{"compound": "Ca3LaFe4C4", "space_group": "I4mm", "system": "-0.5% biaxial strain in the (100) plane", "method": "r2SCAN", "atomic volume [A^3/atom]": 16.2}
{"compound": "Rb2NbO3F", "space_group": "I4mm", "method": "vdW-DF3-opt1", "atomic volume [A^3/atom]": 16.2}
{"compound": "W3Nb", "space_group": "Pmm2", "method": "SevenNet-0 (machine-learned potential)", "atomic volume [A^3/atom]": 16.8}
{"compound": "LaCuPdIn", "space_group": "R3m", "method": "PET-OMat-S (machine-learned potential)", "atomic volume [A^3/atom]": 22.2}